CuIn₂PS₂ (space group I4̄m2, tetragonal), at T = 600 K / DFT-r2SCAN / wavenumber below which vibrational modes carry 50% of the heat current: 32 1/cm / wavenumber below which vibrational modes carry 90% of the heat current: 78 1/cm
GaSe2 (space group P-1), at 600 K / r²SCAN+rVV10 / wavenumber below which vibrational modes carry 50% of the heat current: 42 1/cm / wavenumber below which vibrational modes carry 90% of the heat current: 103 1/cm
TiGe₂O₆ (space group C2/c, monoclinic), at T = 600 K / DFT-r2SCAN / wavenumber below which vibrational modes carry 50% of the heat current: 109 1/cm / wavenumber below which vibrational modes carry 90% of the heat current: 492 1/cm
Sr₂SbH (space group P4/nmm, tetragonal), at T = 300 K / r²SCAN+rVV10 / wavenumber below which vibrational modes carry 50% of the heat current: 68 1/cm / wavenumber below which vibrational modes carry 90% of the heat current: 123 1/cm
BaZn2P2 (space group I4/mmm), at 300 K / DFT-r2SCAN / wavenumber below which vibrational modes carry 50% of the heat current: 53 1/cm / wavenumber below which vibrational modes carry 90% of the heat current: 132 1/cm
AlSiTe3 (space group P-31m), at 300 K / r²SCAN+rVV10 / wavenumber below which vibrational modes carry 50% of the heat current: 45 1/cm / wavenumber below which vibrational modes carry 90% of the heat current: 79 1/cm
ZrSnO₄ (space group C2/c, monoclinic), at T = 600 K / DFT-r2SCAN / wavenumber below which vibrational modes carry 50% of the heat current: 80 1/cm / wavenumber below which vibrational modes carry 90% of the heat current: 334 1/cm
GaTaO₄ (space group Pnc2, orthorhombic), at T = 600 K / DFT-r2SCAN / wavenumber below which vibrational modes carry 50% of the heat current: 71 1/cm / wavenumber below which vibrational modes carry 90% of the heat current: 324 1/cm
LaAuO₃ (space group P2₁/m, monoclinic), at T = 600 K / DFT-r2SCAN / wavenumber below which vibrational modes carry 50% of the heat current: 50 1/cm / wavenumber below which vibrational modes carry 90% of the heat current: 158 1/cm
BaYAgTe2Se (space group Cmcm), at 600 K / r²SCAN+rVV10 / wavenumber below which vibrational modes carry 50% of the heat current: 32 1/cm / wavenumber below which vibrational modes carry 90% of the heat current: 89 1/cm
AlF3 (space group Cmcm), at 600 K / DFT-r2SCAN / wavenumber below which vibrational modes carry 50% of the heat current: 164 1/cm / wavenumber below which vibrational modes carry 90% of the heat current: 478 1/cm
KLaSiSe4 (space group P21), at 300 K / r²SCAN+rVV10 / wavenumber below which vibrational modes carry 50% of the heat current: 25 1/cm / wavenumber below which vibrational modes carry 90% of the heat current: 133 1/cm
Al4C2SeS (space group I-4), at 600 K / DFT-r2SCAN / wavenumber below which vibrational modes carry 50% of the heat current: 94 1/cm / wavenumber below which vibrational modes carry 90% of the heat current: 238 1/cm
Y₂ZrO₅ (space group Pnma, orthorhombic), at T = 600 K / DFT-r2SCAN / wavenumber below which vibrational modes carry 50% of the heat current: 81 1/cm / wavenumber below which vibrational modes carry 90% of the heat current: 216 1/cm
SrGa₂Te₄ (space group Cccm, orthorhombic), at T = 600 K / r²SCAN+rVV10 / wavenumber below which vibrational modes carry 50% of the heat current: 32 1/cm / wavenumber below which vibrational modes carry 90% of the heat current: 87 1/cm
ordered Ba₀.₂Ca₀.₈Te (space group C2/m, monoclinic), at T = 600 K / r²SCAN+rVV10 / wavenumber below which vibrational modes carry 50% of the heat current: 40 1/cm / wavenumber below which vibrational modes carry 90% of the heat current: 82 1/cm
ordered Cd₀.₂Zn₀.₈Se (space group R3m, rhombohedral), at T = 300 K / DFT-r2SCAN / wavenumber below which vibrational modes carry 50% of the heat current: 39 1/cm / wavenumber below which vibrational modes carry 90% of the heat current: 93 1/cm
T2-MgAl₂C₂ (space group P3̄m1, trigonal), at T = 600 K / DFT-r2SCAN / wavenumber below which vibrational modes carry 50% of the heat current: 162 1/cm / wavenumber below which vibrational modes carry 90% of the heat current: 438 1/cm
EuCrTeO₆ (space group P3̄1c, trigonal), at T = 600 K / DFT-r2SCAN / wavenumber below which vibrational modes carry 50% of the heat current: 68 1/cm / wavenumber below which vibrational modes carry 90% of the heat current: 239 1/cm
CaZnOS (space group Cmc2₁, orthorhombic), at T = 600 K / DFT-r2SCAN / wavenumber below which vibrational modes carry 50% of the heat current: 58 1/cm / wavenumber below which vibrational modes carry 90% of the heat current: 175 1/cm
Na₄OI₂ (space group I4/mmm, tetragonal), at T = 300 K / DFT-r2SCAN / wavenumber below which vibrational modes carry 50% of the heat current: 38 1/cm / wavenumber below which vibrational modes carry 90% of the heat current: 188 1/cm
PtGaO₄ (space group I4₁md, tetragonal), at T = 300 K / DFT-r2SCAN / wavenumber below which vibrational modes carry 50% of the heat current: 83 1/cm / wavenumber below which vibrational modes carry 90% of the heat current: 186 1/cm
CuMn2CrO6 (space group P1), at 600 K / r²SCAN+U / wavenumber below which vibrational modes carry 50% of the heat current: 87 1/cm / wavenumber below which vibrational modes carry 90% of the heat current: 230 1/cm
HfNb₃O₆ (space group R3̄, rhombohedral), at T = 600 K / DFT-r2SCAN / wavenumber below which vibrational modes carry 50% of the heat current: 49 1/cm / wavenumber below which vibrational modes carry 90% of the heat current: 107 1/cm